DFT results

* freestanding HfO2 membrane with (111) faces and 5 cation layers, derived from the monoclinic P21/c polymorph, 2 O removed per 49 Å² of each surface, with 2 F added in place of each: r2SCAN+rVV10 (remark: not checked against measurements; the k-mesh can miss a band edge) electron affinity (from the bulk band edge, mean of both faces) 3.99 eV
* freestanding Hf0.5Zr0.5O2 membrane with (111) faces and 4 cation layers, derived from the monoclinic P21/c polymorph, layered order with Hf and Zr each on every other plane, no surface passivation: one-shot HSE06 on r2SCAN+rVV10 orbitals and geometries (remark: not checked against measurements; the k-mesh can miss a band edge) electron affinity (from the bulk band edge, mean of both faces) 2.58 eV
* free-standing (110) slab of cubic (Fm-3m) ZrO2 with 5 cation layers, no adsorbates, symmetry imposed: one-shot HSE06 on r2SCAN+rVV10 orbitals and geometries (remark: not checked against measurements; keeps its phase only while its symmetry is held; the k-mesh can miss a band edge) electron affinity (from the bulk band edge, mean of both faces) 1.26 eV